Simulation summary

Calculations on Co₂Sr₂O₅ in P4/mmm, no. 123 (ISPIN = 1) with LDA+U (remark: doubtful: it includes the strain energy of another functional's geometry) yield an energy relative to the ferromagnetically initialized state of 796.0 meV per Co atom.

Calculations on GeF₂ in Pnma, no. 62 with rev-vdW-DF2 yield a lattice constant a of 8.330 angstrom, a lattice constant b of 5.313 angstrom, a unit-cell parameter c of 4.326 angstrom, a ρ_calc of 3.838 g/cm^3, an average nearest-neighbor distance ⟨d_NN⟩ of 1.904 angstrom and a shortest interatomic distance involving Ge of 1.859 angstrom. Measurements on GeF2 (orthorhombic, P212121) find a density of 3.64 g/cm³ (298 K).